Simulation summary

In2NSb (P3m1); r2SCAN+D3(BJ); density of states within about 0.2 eV of the Fermi level: 0.306 states/eV per atom
NaGaSeTe (P4mm); optB86b-vdW (remark: doubtful); density of states within about 0.2 eV of the Fermi level: 0.397 states/eV per atom